First-principles data

crystal; symmetry; case; functional; result; experiment
Sr2MnO3 (strontium manganese oxide); Immm; -; DFT-PBEsol; "density of states within about 0.4 eV of the Fermi level 0.170 states/eV per atom; spin polarisation near the Fermi level -33.07 %; largest spin moment on one atom 2.754 μB"; -
B-tantalum(V) oxide; -; ε_biax = -0.5% in the (001) plane; DFT-HSE06; calculated band gap 4.76 eV; unstrained Ta2O5 (phase not stated): band gap 4.2 eV (300 K)
Cl3 I1 Rb1 S1 Ta1; P1; -; DFT-PBEsol; elastic Debye temperature 116.2 K; -
Nb2WMo; C2/m; -; DFT-HSE06; "density of states within about 0.2 eV of the Fermi level 0.591 states/eV per atom; mean Fermi velocity 7.490 10⁵ m/s"; -